Q: What does LAK on r2SCAN geometries give for an In atom (bonded to 6 O; 3.98 Å from the defect) at interstitial H (charge -1; as a hydroxyl; nearest metals Zn at 2.4 Å, Ga at 2.6 Å, In at 2.6 Å, In at 2.7 Å and Ga at 2.9 Å) in amorphous InGaZnO4 of low density (5.24 g/cm³) (remark: such values missed their lab check, which had only other elements; a learned potential made the glass; metals trap two of the electrons, and in HSE06 such forms are almost never as stable as charge +1)?
A: The C_Q(¹¹⁵In) is -274 MHz.